Simulation summary

Calculations on Ru at the Sn position in rutile tin dioxide (P4_2/mnm) (charge 0, spin 1, about D2h symmetry, nucleus: O with 1 Ru at 2.01 Å and 2 Sn at 2.07 Å, 2.01 Å from the atom with the most spin, mean of 4 alike) with DD-PBE0 on HSE06 geometries yield an isotropic ¹⁷O hyperfine coupling a of -2.10 MHz, an axial ¹⁷O hyperfine coupling b (A∥ = a + 2b) of -5.82 MHz, a quadrupole coupling eQVzz/h of ¹⁷O of 6.09 MHz and a net spin on the atom (in its Voronoi cell) of 0.058 electrons.
With PBEsol + Kubo-Greenwood, we obtain for randomly placed Al atoms on Zr sites in Zr3Al (Pm-3m) (5.8 per 100 lattice sites, or 8% of the Zr sites, atoms at rest, averaged over directions) a residual resistivity of 116 μΩ cm and a residual resistivity per defect concentration of 20 μΩ cm per % of sites.
Calculations on HNMe2 adsorbed on AlN(10-10), with one OH on each top Al and one H on each top N (coverage 1.08 per nm², intact) with rev-vdW-DF2//r2SCAN+rVV10 (remark: not checked against measurements; the surface is metastable, as it has a lower form) yield an adsorption energy (negative if bound) of -0.63 eV.
Calculations on the gas-phase ligand exchange VCl4 + Al(C2H5)3 → V(C2H5)Cl3 + Al(C2H5)2Cl with PBE0-D3(BJ)//ωB97X-D3(BJ) (remark: not checked against measurements) yield a reaction enthalpy at 298 K of -67.8 kJ/mol.
Calculations on an O atom (bonded to 2 Si at 1.63 to 1.65 Å with an angle of 132°; 3.3 Å from the defect's centre; 1.8 Å into the amorphous SiO2 from the interface) at an O vacancy (charge 0; 0.4 Å into the Si0.5Ge0.5 from the interface) in a stack of SiO2 on strained Si0.5Ge0.5(001) lattice-matched in plane to Si with HSE06 ΔSCF (remark: atoms' shifts narrowly missed their lab check; one small model of the interface; the alloy is an ordered stand-in) yield a core-level O 1s binding-energy shift (relative to the mean line inside the amorphous SiO2 without the defect) of -0.76 eV.
Calculations on an intermediate species in the vapor-phase ligand exchange of IrCl(CO)3 with SiH2Cl2 producing IrH(CO)3 and SiHCl3 (singlet, whose only reacting bonds are the old Ir-Cl and the new Ir-H) with ωB97X-D3(BJ) yield a Ir-Cl distance (bond that the reaction breaks) of 2.37 Å, a Ir-Cl Mayer bond order (bond that the reaction breaks) of 0.69, a Si-H distance (bond that the reaction breaks) of 2.67 Å, a Si-H Mayer bond order (bond that the reaction breaks) of 0.09, a Ir-H distance (bond that the reaction forms) of 1.60 Å and a Ir-H Mayer bond order (bond that the reaction forms) of 0.77.
Calculations on an In atom (bonded to 5 O and 1 H; to 6 O without the defect; 1.90 Å from the defect) at interstitial H (charge -1; as H on metal; nearest metals Zn at 1.6 Å, In at 1.9 Å, Zn at 2.5 Å, Ga at 3.5 Å and Ga at 3.5 Å) in amorphous InGaZnO4 with r²SCAN (remark: such values missed their lab check, which had only other elements; a learned potential made the glass; usually not the lowest form at this charge) yield a quadrupole coupling C_Q of ¹¹⁵In of 54 MHz and a field-gradient asymmetry η of 0.87.
With PBE0-D3(BJ)/SMD//B3LYP-D4, we obtain for the Si-Si bond-breaking attack of HF2⁻(aq) on the Si(SiH3)(OH)2-SiH3 cluster model of silicon (no further explicit waters, etchant at 1 mol/L, associative path) (remark: this method missed its lab check; the change with temperature is unreliable; with so few waters the barrier may be far off) a log10 of the Eyring rate per bond in s⁻¹ (80 °C, 1 mol/L of etchant) of 6.1.
With r²SCAN, we obtain for Ca,Nb-codoped polar orthorhombic ZrO2 (Pca2₁) with 6.25% Ca and 12.5% Nb on the cation sites (stress-free, one quasi-random Zr26Nb4Ca2O64 cell) (remark: not checked against measurements) a mean optical permittivity of 5.12.
Calculations on gaseous Zr(MeCp)2 (name: bis(methylcyclopentadienyl)zirconium) with binary-encounter-Bethe (BEB) theory on Hartree-Fock orbitals with an ωB97M-V threshold (remark: not checked against measurements) yield a total electron-impact ionization cross section at 8 eV of 1.52 Å².
Calculations on Zn at the Σ11 (332)[1-10] symmetric tilt grain boundary in fcc Cu (substituting for Cu, 0.83 solute atoms per nm²) with r2SCAN + Landauer transport (remark: this method missed its lab check on pure metals' clean boundaries; may not be converged) yield a specific resistance added to the clean boundary's of -0.005 fΩ m², a specific resistance of 0.177 fΩ m², a mean electron reflection probability of 16.6 % and a Landauer conductance per area of 0.9353 ×10¹⁵ S/m².
Calculations on Re at the Ga position in wurtzite gallium nitride (charge +1, spin 1/2, about Cs symmetry, nucleus: Ga with 4 N at 1.93 to 1.97 Å, 3.15 Å from the atom with the most spin) with HSE06 (remark: the isotropic part lacks core polarization) yield an isotropic ⁶⁹Ga hyperfine coupling a of -7.31 MHz and an axial ⁶⁹Ga hyperfine coupling b (A∥ = a + 2b) of 0.51 MHz.
Calculations on gaseous Si(OMe)3(OPh) (name: trimethoxy(phenoxy)silane) with binary-encounter-Bethe (BEB) theory on G0W0 levels//ωB97X-D3(BJ) (remark: not checked against measurements) yield a total electron-impact ionization cross section at 70 eV of 32.0 Å², a total electron-impact ionization cross section at 100 eV of 31.6 Å², a total electron-impact ionization cross section at 200 eV of 25.6 Å², a total electron-impact ionization cross section at 500 eV of 15.3 Å² and a total electron-impact ionization cross section at 1000 eV of 9.34 Å².
Calculations on polar orthorhombic (Pca21) Hf0.5Zr0.5O2 with Y on 12.5% of the cation sites and F on 6.25% of the anion sites (stress-free, one quasi-random Hf14Zr14Y4O60F4 cell, uniform polarization reversal through the tetragonal structure) with r2SCAN+rVV10 (remark: the tetragonal structure is distorted) yield a volume per cation site (at the transition state) of 34.30 Å³ and a theoretical band gap (at the transition state) of 4.71 eV.
With RPBE on r2SCAN geometries, we obtain for W on Nb's site in NbAl3 (I4/mmm) (rich limits set by the pure elements or spontaneous vacancies, ignoring other compounds) (remark: not checked against measurements) a solution energy (Nb-rich, W from bulk W) of 1.08 eV and a solution energy (Al-rich, W from bulk W) of -0.60 eV.
With rev-vdW-DF2//r2SCAN+rVV10, we obtain for the reaction Fe* + 2 Cl* + 2 CO(g) → Fe vacancy + FeCl2(CO)2(g) at a top Fe atom (originally bonded to 5 Cl) on FeCl2(10-14) surface (1.50 nm² cell) (remark: not checked against measurements; includes a rearrangement of the surface; its electronic state is in doubt; the vacancy's form may be peculiar to r2SCAN+rVV10) an overall reaction energy per atom removed of -0.35 eV.
With transition-state theory on RPBE, we obtain for a titanium adatom on iron (100) (remark: the same calculation in r2SCAN+rVV10 missed its lab check on barriers; a lower route may have been missed; functionals disagree on its spin) a rate per path of hopping in the easiest direction (25 °C) of 2e+06 s⁻¹, a rate per path of hopping in the easiest direction (100 °C) of 3.9e+07 s⁻¹, a rate per path of hopping in the easiest direction (250 °C) of 1.2e+09 s⁻¹ and a rate per path of hopping in the easiest direction (400 °C) of 7.5e+09 s⁻¹.
With LDA, we obtain for O-deficient, Ba-doped monoclinic ZrO2 (P21/c), 6.25% of cation sites holding Ba and 3.12% of O sites empty for charge neutrality (clamped to the polar phase's (001) plane at +2% biaxial strain, in its own lowest orientation, one quasi-random Zr30Ba2O62 cell) (remark: not checked against measurements) an energy relative to the polar Pca21 film of -27.3 meV per formula unit.
Calculations on a vanadium interstitial in zinc-blende SiGe (F-43m) (an ordered alloy, charge +2, spin 3/2, about Td symmetry, nucleus: Si with 4 Ge at 2.39 to 2.40 Å, 4.62 Å from the atom with the most spin, mean of 12 alike) with HSE06 (remark: the isotropic part lacks core polarization) yield an isotropic ²⁹Si hyperfine coupling a of 0.57 MHz and an axial ²⁹Si hyperfine coupling b (A∥ = a + 2b) of 0.16 MHz.
Calculations on the reaction AlCH3(g) + H* → AlH(CH3)* (insertion in a surface bond) at a surface In atom on H-covered InN(0001) (H on three top atoms in four, 1.30 nm² cell) with r2SCAN+rVV10 (remark: a carrier lies partly on the slab's underside) yield a Al-In distance at the transition state (a bond that the reaction forms) of 2.77 Å, a Al-H distance at the transition state (a bond that the reaction forms) of 1.59 Å, a In-H distance at the transition state (a bond that the reaction breaks) of 3.23 Å and a lower bound on the transition state's imaginary frequency of 221 cm-1.
With GGA-PBEsol, we obtain for the band of the bend of OH bonded to Hf and Si (mixed with the O-C stretch of CH3 bonded to O; one mode per cell) at the reacting site after the step O-Hf(OMe)3* + H2S → O-Hf(OMe)2(SH)* + MeOH (earlier: Hf(OMe)4 monomer binds at O-H and loses OMe as MeOH) on α-cristobalite SiO2(101) slab bearing 4.9 single silanols (≡Si-OH) per square nanometer of surface (1.6 nm² cell) (remark: not checked against measurements; the product may have lower forms) an infrared intensity (per cell, field normal to the surface) of 93 km/mol.
With binary-encounter-Bethe (BEB) theory on G0W0 levels//ωB97X-D3(BJ), we obtain for gaseous SnMe3(CF3) (name: trimethyl(trifluoromethyl)tin) (remark: this method missed its lab check) a peak total electron-impact ionization cross section of 17.9 Å².
With G0W0@ωB97X-D3(BJ)//ωB97X-D3(BJ), we obtain for gaseous MoMeF4 (name: tetrafluoro(methyl)molybdenum) (remark: not checked against measurements) a binding energy of occupied level 7 (counted from the highest, with levels of like energy grouped) of 14.9 eV, a binding energy of occupied level 8 (counted from the highest, with levels of like energy grouped) of 15.4 eV, a binding energy of occupied level 9 (counted from the highest, with levels of like energy grouped) of 15.8 eV, a binding energy of occupied level 10 (counted from the highest, with levels of like energy grouped) of 15.9 eV, a binding energy of occupied level 11 (counted from the highest, with levels of like energy grouped) of 16.1 eV and a binding energy of occupied level 12 (counted from the highest, with levels of like energy grouped) of 16.4 eV.
Calculations on a single Cu adatom at a triangular-microfacet step edge (B step) on the (0001) face of Os with transition-state theory on RPBE with r2SCAN+rVV10's prefactor (remark: the same calculation in r2SCAN+rVV10 missed its lab check on barriers; only a scale, as the barrier is under 3 kT) yield a rate per path of hopping on the terrace (400 °C) of 2.2e+11 s⁻¹.
Calculations on the reaction Ru(cymene)(tmm)* → Ru(cyclo[C(CH(CH3)2)CHCHC(CH2)CHCH])(tmm)* + H* on Ru(0001) precovered with 1.9 tmm per nm² (1.59 nm² cell, cymene: p-cymene, tmm: trimethylenemethane) with harmonic transition-state theory on rev-vdW-DF2 (remark: this method missed its lab check on clean surfaces' barriers; the barrier may be too high, as the path starts above the reactants' lowest state; any barrier to entering the layer is left out; may be too fast, as any rise to the separated fragments isn't counted) yield a log10 of the reaction probability per collision from the gas (300 °C, if the layer doesn't block it) of -2.4.
Calculations on interstitial Hf in amorphous Ir45Ta55 (relaxed from the largest voids, mean over sites) with r²SCAN (remark: this method missed its lab check; a learned potential made the glass; single hops understate the barrier to diffusion) yield a barrier of the easiest single hop of 1.54 eV.
With ωB97X-D3(BJ), we obtain for Nb(N(CH3)2)5(g) + HI(g) → Nb(N(CH3)2)4I(g) + HN(CH3)2(g) a Nb-N distance (reacting bond in the first reactant) of 2.03 Å, a Nb-N Mayer bond order (reacting bond in the first reactant) of 0.93, a Hirshfeld charge on the Nb in the first reactant of 0.85 e, a H-I distance (reacting bond in the second reactant) of 1.61 Å and a H-I Mayer bond order (reacting bond in the second reactant) of 0.99.
With r2SCAN+rVV10//rev-vdW-DF2, we obtain for the reaction chd* → cyclo[CH2CHCHCHCHCH]* + H* on Ir(111) precovered with 1.9 (Cp) per nm² (1.61 nm² cell, chd: 1,3-cyclohexadiene) (remark: the same calculation in rev-vdW-DF2 missed its lab check on clean surfaces' barriers; the layer has a lower arrangement that the search missed) an activation barrier from the adsorbed reactant of 0.56 eV.
Calculations on an S atom (bonded to Ta of the surface) of reacted SF4 (split into S (on Ta) and 4 × F (on Ta)) on bare cubic TaN(100), distorted (coverage 0.65 per nm²) with r2SCAN+rVV10 (remark: the thin slab distorts; the surface is metastable, as it has a lower form; other products may be lower) yield a bond length S-Ta (to the surface) of 2.15 Å and a height above the adsorbate-free surface's top heavy atom of 2.1 Å.
Calculations on the reactant complex of the gas-phase oxidative addition Rh(Me-amd)(CO)2 + SiH2Cl2 → RhH(Me-amd)(SiHCl2)(CO)2 (singlet; Me-amd: N,N'-dimethylacetamidinate) with PBE0-D3(BJ)//ωB97X-D3(BJ) (remark: not checked against measurements) yield an enthalpy at 298 K relative to the separated reactants of -26.9 kJ/mol.
Calculations on B segregated at the Σ5 (210)[001] symmetric tilt grain boundary in fcc Au (one solute atom per 0.76 nm²) with RPBE (remark: only its sign in r2SCAN was checked against measurements) yield a Rice-Wang change in the work of separation per solute atom (negative if embrittling) (solute at its most stable site on either fracture surface) of -0.12 eV.
With r2SCAN+rVV10, we obtain for the reaction N-H* + ZnEt2 → N-ZnEt* + C2H6 (first ligand exchange) on aminated monoclinic HfO2(001), with 3.8 bridging NH2 and 3.8 bridging OH per nm² (1.06 nm² cell) a zero-point correction to the activation barrier (from the adsorbed state) of -0.14 eV, a zero-point correction to the transition-state energy (relative to the separated reactants) of -0.11 eV, a zero-point correction to the adsorption energy before reaction of 0.03 eV and a zero-point correction to the reaction energy (from the separated reactants to the separated products) of -0.01 eV.